Simulation summary

| Crystal | Symmetry | Case | Functional | Remark | Result | observed |
|---|---|---|---|---|---|---|
| MgZn5S2Se4 | Cm | neutral Mg-on-Zn antisite (site 5 of 5), 24-atom cell, from the pure elements | LAK | doubtful: it includes the strain energy of another functional's geometry | formation energy -0.90 eV | - |
| Cd₂S₃SeZn₂ | R3m | (112̄0)-oriented surface, 6.0 Å film | DFT-HSE06 | - | ionization potential 6.44 eV | - |
| ordered Rb₀.₂Na₀.₈I | C2/m | - | DFT (LDA) | - | hole mass (harmonic mean over directions) 0.849 m_e | - |
| wolframite-type FeMoO₄ | - | (0 0 1)-oriented surface, 4.9 Å film | DFT-PBEsol | - | work function 5.39 eV | - |
| Bi₂La₃Te | P3̄m1 | neutral Te-site vacancy, 24-atom cell, from the pure elements | DFT-PBEsol | - | formation energy 4.26 eV | - |
| rock-salt NY | - | Cr atom occupying an Y lattice site, 1 in 16 | TM | - | net spin moment of the cell 3 μB; largest spin moment on one atom 2.767 μB | - |
| La2GaAl5 | Amm2 | (010) surface, 13.2 Å film | HSEsol+SOC | doubtful: it includes the strain energy of another functional's geometry | surface energy 1.28 J/m² | - |
| B₄TaV | P6/mmm | (112̄0)-oriented surface, 7.6 Å film | DFT-r2SCAN | - | work function 4.94 eV | - |
| 2H-CdI₂ | - | atomically thin sheet, 4 layers | r2SCAN+rVV10 | - | mean distance to the nearest neighbour 3.000 Å; height between the outermost atoms 24.11 Å; mean spacing of the layers 6.887 Å | - |
| CCr₂Ga | R3m | (112̄0)-oriented surface, 5.6 Å film | PBEsol+DMFT | - | computed band gap 0.00 eV | bulk CCr2Ga (Cr2AlC type, P63/mmc): band gap 0 eV (a metal, no gap) |
| InIr₂Ti₂ | P4/mbm | neutral In-on-Ir antisite defect, 40-atom cell | DFT-r2SCAN | - | mean outward shift of the defect site's first shell of neighbours 0.093 Å; largest shift of a host atom 0.195 Å | - |
| InN | F-43m | Rh substituting for In, 1 in 16 | PET-OMat-S (machine-learned potential) | - | substitution energy 2.95 eV | - |
| HfO₇Sc₂Si | Cm | - | DFT-HSE06 | - | lattice constant a 6.523 Å; lattice constant b 8.693 Å; lattice constant c 5.174 Å; β of the conventional cell 102.0 ° | - |
| InPd₄Sb₃ | Imm2 | - | MACE-MPA-0 (machine-learned potential) | without LO-TO splitting | highest zone-center phonon frequency 182 cm⁻¹ | - |
| CdSiP2 | I-42d | Sb substituting for P, 1 in 16 | DFT-PBEsol | - | substitution energy 1.01 eV | - |
| Mg2Sn2GeO8 | C2/m | Si substituting for Sn, 1 in 4 | r2SCAN+D3(BJ)-ATM | - | substitution energy -3.44 eV | - |
| Zr5TaSb2 | C2/c | neutral Sb-on-Ta antisite, 32-atom cell | r2SCAN+SOC | - | density of states within about 0.4 eV of the Fermi level 0.779 states/eV per atom | - |
| FrCu3S2 | P-3m1 | Mg substituting for Cu, 1 in 18 | DFT-HSE06 | doubtful | net spin moment of the cell 1 μB | - |
| RbEuS2 | R-3m | P substituting for S, 1 in 14 | DFT-r2SCAN | - | substitution energy 2.80 eV | - |
| CoCr₂ | I4/mmm | - | DFT-PBEsol | - | density of states within about 0.2 eV of the Fermi level 0.737 states/eV per atom; mean Fermi velocity 3.459 10⁵ m/s; elastic constant C11 561.9 GPa; elastic constant C12 87.55 GPa; elastic constant C13 193.7 GPa; elastic constant C33 466.7 GPa | - |
| BaPtSr | P3m1 | (112̄0)-oriented surface, 4.4 Å film | SevenNet-0 (machine-learned potential) | - | surface energy 0.33 J/m² | - |
| Rh₃V | Pm3̄m | Sb atom occupying a vanadium lattice site, 1 in 8 | MS-PBEl | - | density of states within about 0.4 eV of the Fermi level 0.624 states/eV per atom | - |
| IrSiTi | Pnma | neutral Ti-site vacancy, 24-atom cell, from the pure elements | r2SCAN+D3(BJ)-ATM | - | formation energy 3.42 eV | - |
| CaLaRh4In2 | P-6m2 | neutral Ca vacancy, 32-atom cell, from the pure elements | DFT-r2SCAN | - | formation energy 3.59 eV | - |